Relaxed structures from a DFT study of SiH2CH3 adsorbed on Ni-terminated δ-Ni2Si(100) (axes b < a < c) precovered with 2.9 CH2CHCH2 per nm²

They can include metastable forms and reference structures, such as a clean host or a free molecule. Learned potentials proposed many of the starting structures, and made any amorphous part.

A slab (C10H20Ni48Si25), relaxed in rev-vdW-DF2 with the first 32 atoms held:
103
Lattice="10.2355 0 0 -0.551 10.2207 0 0 0 25" pbc="T T F"
Ni 0.311 1.679 6
Ni 7.85 4.234 6
Ni 5.154 6.789 6
Ni 2.457 9.344 6
Ni 4.737 0.949 6.646
Ni 2.041 3.504 6.646
Ni 9.58 6.059 6.646
Ni 6.883 8.614 6.646
Si 9.008 0.055 6.872
Si 6.311 2.61 6.872
Si 3.615 5.165 6.872
Si 0.918 7.72 6.872
Si 2.542 1.332 7.232
Si -0.155 3.887 7.232
Si 7.384 6.443 7.232
Si 4.687 8.998 7.232
Ni 8.507 2.226 7.459
Ni 5.81 4.782 7.459
Ni 3.114 7.337 7.459
Ni 0.417 9.892 7.459
Ni 6.777 0.401 8.104
Ni 4.081 2.956 8.104
Ni 1.384 5.511 8.104
Ni 8.923 8.067 8.104
Ni 0.762 2.154 8.508
Ni 8.3 4.709 8.508
Ni 5.604 7.264 8.508
Ni 2.907 9.819 8.508
Ni 9.268 0.329 9.154
Ni 6.571 2.884 9.154
Ni 3.874 5.439 9.154
Ni 1.178 7.994 9.154
Si 4.996 1.214 9.322
Si 2.29 3.774 9.317
Si 9.832 6.32 9.336
Si 7.132 8.883 9.347
Si 0.658 10.155 9.74
Si 8.742 2.471 9.769
Si 6.064 5.044 9.758
Si 3.351 7.589 9.759
Ni 2.792 1.599 9.903
Ni 7.642 6.715 9.943
Ni 0.077 4.124 9.963
Ni 4.913 9.243 9.963
Ni 7.167 0.81 10.55
Ni 1.778 5.923 10.535
Ni 4.524 3.416 10.573
Ni 9.379 8.567 10.625
Ni 0.399 1.695 11.038
Ni 7.891 4.313 11.042
Ni 5.239 6.834 11.032
Ni 2.462 9.445 11.022
Ni 4.739 0.962 11.569
Ni 2.042 3.514 11.564
Ni 9.583 6.034 11.582
Ni 6.866 8.61 11.596
Si 0.885 7.705 11.991
Si 8.984 0.013 12.081
Ni 8.496 2.204 12.101
Si 6.281 2.576 12.125
Si 3.594 5.137 12.067
Ni 3.104 7.339 12.082
Si 2.568 1.372 12.238
Si -0.142 3.848 12.343
Ni 5.829 4.798 12.333
Si 7.415 6.466 12.306
Si 4.638 9.027 12.326
Ni 0.441 9.918 12.515
Ni 1.446 5.617 12.943
Ni 6.843 0.438 12.97
Ni 4.112 2.996 12.999
Ni 8.952 8.086 13.028
C -0.128 3.703 14.303
C 4.345 8.914 14.269
Si 5.251 4.399 14.471
H 3.506 9.58 14.51
C 0.45 10.035 14.523
H 0.585 2.905 14.556
H 4.15 3.13 14.617
H 4.169 7.895 14.645
H 9.115 3.477 14.712
C 0.366 5.059 14.67
H 6.458 8.707 14.738
C 5.674 9.459 14.652
H 2.028 0.014 14.848
H 0.302 0.612 14.808
H 9.836 5.829 14.787
H 0.764 7.92 14.827
C -0.015 8.684 14.751
C 6.498 0.555 15.005
C 1.689 5.345 14.981
C 8.89 8.317 15.041
H 2.394 4.527 15.13
H 5.679 1.256 15.174
H 4.495 5.503 15.153
H 7.225 3.11 15.328
H 8.202 9.122 15.305
H 1.966 6.301 15.432
H 7.455 0.801 15.474
H 8.696 7.363 15.538
C 6.606 3.935 15.697
H 7.249 4.814 15.861
H 6.167 3.648 16.666

A slab (C10H20Ni48Si25), relaxed in rev-vdW-DF2 with the first 32 atoms held:
103
Lattice="10.2355 0 0 -0.551 10.2207 0 0 0 25" pbc="T T F"
Ni 0.311 1.679 6
Ni 7.85 4.234 6
Ni 5.154 6.789 6
Ni 2.457 9.344 6
Ni 4.737 0.949 6.646
Ni 2.041 3.504 6.646
Ni 9.58 6.059 6.646
Ni 6.883 8.614 6.646
Si 9.008 0.055 6.872
Si 6.311 2.61 6.872
Si 3.615 5.165 6.872
Si 0.918 7.72 6.872
Si 2.542 1.332 7.232
Si -0.155 3.887 7.232
Si 7.384 6.443 7.232
Si 4.687 8.998 7.232
Ni 8.507 2.226 7.459
Ni 5.81 4.782 7.459
Ni 3.114 7.337 7.459
Ni 0.417 9.892 7.459
Ni 6.777 0.401 8.104
Ni 4.081 2.956 8.104
Ni 1.384 5.511 8.104
Ni 8.923 8.067 8.104
Ni 0.762 2.154 8.508
Ni 8.3 4.709 8.508
Ni 5.604 7.264 8.508
Ni 2.907 9.819 8.508
Ni 9.268 0.329 9.154
Ni 6.571 2.884 9.154
Ni 3.874 5.439 9.154
Ni 1.178 7.994 9.154
Si 4.994 1.211 9.329
Si 2.291 3.771 9.303
Si 9.835 6.318 9.336
Si 7.126 8.886 9.337
Si 0.661 10.149 9.734
Si 8.751 2.473 9.759
Si 6.061 5.051 9.751
Si 3.347 7.598 9.76
Ni 2.792 1.594 9.91
Ni 7.643 6.718 9.924
Ni 0.084 4.117 9.963
Ni 4.91 9.243 9.985
Ni 7.167 0.817 10.541
Ni 1.781 5.927 10.534
Ni 4.52 3.423 10.566
Ni 9.373 8.556 10.62
Ni 7.89 4.328 11.025
Ni 5.241 6.856 11.026
Ni 0.413 1.668 11.056
Ni 2.426 9.456 11.075
Ni 2.064 3.511 11.547
Ni 4.732 0.934 11.575
Ni 9.593 6.014 11.58
Ni 6.891 8.641 11.596
Si 6.274 2.609 12.041
Si 0.882 7.701 12.014
Si 8.985 0.04 12.074
Ni 8.503 2.233 12.075
Si 3.597 5.151 12.055
Ni 3.106 7.353 12.083
Si 2.561 1.369 12.253
Si -0.104 3.827 12.336
Ni 5.828 4.818 12.322
Si 7.405 6.468 12.264
Si 4.71 8.973 12.375
Ni 0.394 9.892 12.572
Ni 1.456 5.601 12.941
Ni 6.819 0.557 12.962
Ni 4.128 3.009 12.989
Ni 8.932 8.04 13.009
C -0.058 3.596 14.285
C 4.685 8.897 14.35
H 0.693 2.818 14.488
Si 5.232 4.463 14.456
H 4.194 3.148 14.613
C 0.045 9.804 14.589
C 5.622 0.082 14.656
H 4.794 0.797 14.663
H 9.21 3.314 14.718
C 0.392 4.963 14.665
H 5.428 8.143 14.651
H 3.691 8.625 14.736
H 10.087 0.35 14.832
H 9.835 5.7 14.791
C -0.337 8.428 14.835
H 1.056 10.064 14.93
C 6.88 0.556 15.016
C 1.702 5.297 14.978
H 0.499 7.732 14.956
C 8.598 7.904 14.996
H 2.437 4.505 15.118
H 4.42 5.543 15.104
H 7.752 8.551 15.216
H 7.396 3.5 15.31
H 7.128 10.107 15.327
H 6.968 1.579 15.376
H 1.944 6.26 15.433
H 8.487 6.888 15.378
C 6.596 4.128 15.717
H 7.034 5.098 16.002
H 6.193 3.657 16.628

A slab (C10H20Ni48Si25), relaxed in rev-vdW-DF2 with the first 32 atoms held:
103
Lattice="10.2355 0 0 -0.551 10.2207 0 0 0 25" pbc="T T F"
Ni 0.311 1.679 6
Ni 7.85 4.234 6
Ni 5.154 6.789 6
Ni 2.457 9.344 6
Ni 4.737 0.949 6.646
Ni 2.041 3.504 6.646
Ni 9.58 6.059 6.646
Ni 6.883 8.614 6.646
Si 9.008 0.055 6.872
Si 6.311 2.61 6.872
Si 3.615 5.165 6.872
Si 0.918 7.72 6.872
Si 2.542 1.332 7.232
Si -0.155 3.887 7.232
Si 7.384 6.443 7.232
Si 4.687 8.998 7.232
Ni 8.507 2.226 7.459
Ni 5.81 4.782 7.459
Ni 3.114 7.337 7.459
Ni 0.417 9.892 7.459
Ni 6.777 0.401 8.104
Ni 4.081 2.956 8.104
Ni 1.384 5.511 8.104
Ni 8.923 8.067 8.104
Ni 0.762 2.154 8.508
Ni 8.3 4.709 8.508
Ni 5.604 7.264 8.508
Ni 2.907 9.819 8.508
Ni 9.268 0.329 9.154
Ni 6.571 2.884 9.154
Ni 3.874 5.439 9.154
Ni 1.178 7.994 9.154
Si 4.986 1.218 9.348
Si 2.289 3.754 9.267
Si 9.829 6.337 9.332
Si 7.146 8.877 9.344
Si 8.738 2.484 9.739
Si 6.068 5.04 9.761
Si 3.353 7.603 9.774
Si 0.653 10.131 9.795
Ni 0.081 4.142 9.886
Ni 4.947 9.275 9.927
Ni 2.765 1.558 9.96
Ni 7.638 6.695 9.978
Ni 4.49 3.364 10.512
Ni 1.766 5.977 10.548
Ni 7.222 0.898 10.625
Ni 9.383 8.496 10.597
Ni 0.275 1.738 11.028
Ni 5.217 6.89 11.032
Ni 2.553 9.403 11.032
Ni 7.914 4.229 11.054
Ni 2.009 3.45 11.484
Ni 4.739 0.972 11.621
Ni 9.582 6.046 11.587
Ni 6.895 8.596 11.586
Si 3.597 5.19 11.779
Si 8.984 0.027 12.004
Si 6.276 2.596 12.099
Ni 5.782 4.782 12.123
Si -0.163 3.884 12.202
Si 0.877 7.642 12.218
Ni 0.441 9.893 12.215
Ni 3.116 7.346 12.275
Si 4.706 9.026 12.271
Si 2.591 1.357 12.36
Si 7.398 6.405 12.361
Ni 8.498 2.221 12.537
Ni 4.055 3.101 12.918
Ni 1.443 5.426 12.943
Ni 6.797 0.399 13.022
Ni 8.953 8.155 12.99
H 0.974 0.006 14.053
C 1.815 0.761 14.103
Si 3.243 4.822 14.153
C 7.416 6.227 14.327
H 1.338 1.703 14.422
H 3.53 3.187 14.44
H 1.558 4.889 14.445
C 8.316 2.222 14.555
H 8.093 5.391 14.558
H 6.416 6.035 14.733
C 7.965 7.554 14.729
C 7.794 0.898 14.841
H 7.643 3.055 14.797
H 9.343 2.392 14.902
H 7.224 8.332 14.927
H 1.971 8.399 14.924
H 8.546 0.12 15.01
C 2.847 0.282 15.049
C 6.442 0.56 15.02
C 9.307 7.804 15.003
H 5.696 1.35 15.136
H -0.222 6.975 15.091
C 2.546 9.221 15.357
H 3.467 1.066 15.496
H 4.192 6.677 15.508
H 9.604 8.736 15.491
H 5.63 9.815 15.458
C 3.946 5.623 15.703
H 4.849 5.096 16.043
H 3.337 8.958 16.062
H 3.195 5.591 16.508

A slab (C10H20Ni48Si25), relaxed in rev-vdW-DF2 with the first 32 atoms held:
103
Lattice="10.2355 0 0 -0.551 10.2207 0 0 0 25" pbc="T T F"
Ni 0.311 1.679 6
Ni 7.85 4.234 6
Ni 5.154 6.789 6
Ni 2.457 9.344 6
Ni 4.737 0.949 6.646
Ni 2.041 3.504 6.646
Ni 9.58 6.059 6.646
Ni 6.883 8.614 6.646
Si 9.008 0.055 6.872
Si 6.311 2.61 6.872
Si 3.615 5.165 6.872
Si 0.918 7.72 6.872
Si 2.542 1.332 7.232
Si -0.155 3.887 7.232
Si 7.384 6.443 7.232
Si 4.687 8.998 7.232
Ni 8.507 2.226 7.459
Ni 5.81 4.782 7.459
Ni 3.114 7.337 7.459
Ni 0.417 9.892 7.459
Ni 6.777 0.401 8.104
Ni 4.081 2.956 8.104
Ni 1.384 5.511 8.104
Ni 8.923 8.067 8.104
Ni 0.762 2.154 8.508
Ni 8.3 4.709 8.508
Ni 5.604 7.264 8.508
Ni 2.907 9.819 8.508
Ni 9.268 0.329 9.154
Ni 6.571 2.884 9.154
Ni 3.874 5.439 9.154
Ni 1.178 7.994 9.154
Si 4.994 1.21 9.329
Si 2.291 3.771 9.302
Si 9.835 6.318 9.335
Si 7.125 8.886 9.335
Si 0.661 10.149 9.734
Si 8.751 2.473 9.759
Si 6.061 5.051 9.751
Si 3.346 7.598 9.76
Ni 2.792 1.594 9.91
Ni 7.642 6.718 9.923
Ni 0.084 4.118 9.962
Ni 4.909 9.242 9.986
Ni 7.166 0.818 10.54
Ni 1.781 5.927 10.535
Ni 4.52 3.423 10.566
Ni 9.372 8.553 10.618
Ni 7.89 4.329 11.025
Ni 5.241 6.855 11.028
Ni 0.412 1.666 11.056
Ni 2.424 9.456 11.077
Ni 2.064 3.511 11.546
Ni 4.732 0.934 11.575
Ni 9.593 6.014 11.579
Ni 6.891 8.642 11.595
Si 6.273 2.609 12.04
Si 0.882 7.7 12.016
Si 8.986 0.041 12.067
Ni 8.502 2.234 12.076
Si 3.596 5.151 12.056
Ni 3.106 7.353 12.085
Si 2.559 1.367 12.253
Si -0.103 3.827 12.334
Ni 5.827 4.818 12.324
Si 7.403 6.467 12.262
Si 4.709 8.974 12.378
Ni 0.391 9.889 12.574
Ni 1.454 5.598 12.942
Ni 6.822 0.556 12.96
Ni 4.126 3.008 12.987
Ni 8.93 8.039 13.007
C -0.069 3.591 14.282
C 4.686 8.904 14.353
H 0.677 2.81 14.49
Si 5.224 4.463 14.457
H 4.187 3.146 14.61
C 0.016 9.788 14.589
C 5.63 0.088 14.655
H 4.805 0.807 14.664
H 9.195 3.313 14.709
C 0.384 4.956 14.663
H 5.426 8.148 14.655
H 3.69 8.638 14.739
H 10.056 0.335 14.829
H 9.83 5.696 14.789
C -0.365 8.412 14.838
H 1.026 10.049 14.933
C 6.891 0.557 15.013
C 1.695 5.285 14.979
H 0.471 7.718 14.966
C 8.569 7.885 14.986
H 2.426 4.49 15.117
H 4.41 5.543 15.101
H 7.717 8.527 15.2
H 7.393 3.514 15.325
H 7.139 10.107 15.321
H 6.984 1.581 15.37
H 1.94 6.247 15.436
H 8.458 6.866 15.363
C 6.579 4.127 15.727
H 7.002 5.098 16.029
H 6.171 3.642 16.627

A slab (C9H15Ni48Si24), relaxed in rev-vdW-DF2 with the first 32 atoms held:
96
Lattice="10.2355 0 0 -0.551 10.2207 0 0 0 25" pbc="T T F"
Ni 0.311 1.679 6
Ni 7.85 4.234 6
Ni 5.154 6.789 6
Ni 2.457 9.344 6
Ni 4.737 0.949 6.646
Ni 2.041 3.504 6.646
Ni 9.58 6.059 6.646
Ni 6.883 8.614 6.646
Si 9.008 0.055 6.872
Si 6.311 2.61 6.872
Si 3.615 5.165 6.872
Si 0.918 7.72 6.872
Si 2.542 1.332 7.232
Si -0.155 3.887 7.232
Si 7.384 6.443 7.232
Si 4.687 8.998 7.232
Ni 8.507 2.226 7.459
Ni 5.81 4.782 7.459
Ni 3.114 7.337 7.459
Ni 0.417 9.892 7.459
Ni 6.777 0.401 8.104
Ni 4.081 2.956 8.104
Ni 1.384 5.511 8.104
Ni 8.923 8.067 8.104
Ni 0.762 2.154 8.508
Ni 8.3 4.709 8.508
Ni 5.604 7.264 8.508
Ni 2.907 9.819 8.508
Ni 9.268 0.329 9.154
Ni 6.571 2.884 9.154
Ni 3.874 5.439 9.154
Ni 1.178 7.994 9.154
Si 4.993 1.215 9.329
Si 2.292 3.772 9.331
Si 9.84 6.317 9.336
Si 7.129 8.892 9.354
Si 0.654 10.148 9.745
Si 8.734 2.472 9.767
Si 6.055 5.038 9.784
Si 3.352 7.579 9.758
Ni 2.783 1.589 9.906
Ni 7.646 6.72 9.92
Ni 0.072 4.119 9.964
Ni 4.91 9.239 9.967
Ni 4.505 3.403 10.521
Ni 1.798 5.898 10.543
Ni 7.149 0.828 10.557
Ni 9.373 8.559 10.628
Ni 0.382 1.68 11.038
Ni 7.918 4.338 11.044
Ni 5.261 6.858 11.045
Ni 2.456 9.426 11.027
Ni 4.74 0.929 11.568
Ni 2.002 3.506 11.573
Ni 9.597 6.044 11.582
Ni 6.869 8.626 11.606
Si 0.902 7.698 11.989
Si 8.983 0.027 12.078
Ni 8.479 2.228 12.085
Ni 3.124 7.316 12.068
Si 2.545 1.346 12.23
Si 6.251 2.575 12.226
Ni 5.82 4.785 12.233
Si 3.59 5.104 12.19
Si 7.421 6.473 12.269
Si -0.161 3.865 12.378
Si 4.642 9.013 12.362
Ni 0.426 9.897 12.513
Ni 4.063 2.945 12.858
Ni 6.857 0.455 12.977
Ni 1.449 5.611 12.95
Ni 8.947 8.076 13.032
C -0.165 3.765 14.347
C 4.391 9.022 14.316
H 3.518 9.659 14.519
C 0.44 10.005 14.526
H 0.43 2.882 14.623
H 9.044 3.676 14.732
C 0.49 5.053 14.72
H 4.246 8.014 14.73
C 5.687 9.635 14.71
H 0.286 0.574 14.817
H 0.781 7.893 14.819
C -0.007 8.651 14.757
H 1.468 10.216 14.84
C 1.854 5.22 14.947
H -0.187 5.882 14.935
H 6.488 8.915 14.873
C 6.469 0.759 14.989
H 2.512 4.351 15.021
C 8.903 8.272 15.049
H 5.634 1.456 15.099
H 8.215 9.07 15.333
H 7.412 1.065 15.449
H 2.228 6.139 15.404
H 8.708 7.304 15.518
